Computed values

formula	space group	system	theory	Seebeck coefficient at 600 K (doping 1e+18 per cm³) [μV/K]	Seebeck coefficient at 600 K (doping 1e+19 per cm³) [μV/K]	Seebeck coefficient at 600 K (doping 1e+20 per cm³) [μV/K]	Seebeck coefficient at 600 K (doping 1e+21 per cm³) [μV/K]
orthorhombic CaTiO₃ (calcium titanium trioxide)	Cmcm	electrons	r2SCAN with spin–orbit coupling	-697	-500	-306	-138